Simulation summary

formula	space group	system	functional	remark	result
Ba₂Ca₃Pd₂	C2/m, No. 12	-	r2SCAN	-	resistivity times mean free path along worst axis 47.9 ×10⁻¹⁶ Ω m²
amorphous Ge50Se29Te21	-	-	r²SCAN with HSE06's shift	a learned potential made the glass; this method failed a lab check: Tauc gap, between like materials	computed Tauc gap 0.505 eV
NaAuGa₃	I4mm, No. 107	197Au Mössbauer spectrum	r2SCAN	-	quadrupole splitting (Au) -2.06 mm/s; field gradient Vzz (Au) -19.4 ×10²¹ V/m²; field gradient's asymmetry (Au) 0.00
Ba₈In₈O₁₉	Cm, No. 8	-	r²SCAN + SOC	The holes are so heavy that they may hop rather than move in bands, which the calculation assumes	undoped carriers of each sign (900 K) 2e+15 per cm³
Ba₃CdIrO₆	R3̄c, No. 167	-	r²SCAN shifted to the HSE06 gap	-	direct absorption at 589 nm 6.6 per μm
HfTa3Fe8	R3m	-	r²SCAN + SOC	-	orbital moments (spins along c, Hf) -0.035 μB; orbital moments (spins along a, Hf) -0.037 μB
Ba3LaFe2O9	P-3m1	-	r2SCAN	-	Curie temperature 289 K; mean field temperature 393 K; Curie Weiss temperature 393 K
K2LiAlH6	R-3m	interstitial Al, in equilibrium with the phases into which the crystal would decompose	r²SCAN with HSE06 band edges	-	formation energy with Fermi level at valence band top (charge +3) -2.84 eV; formation energy with Fermi level at valence band top (charge +2) -0.45 eV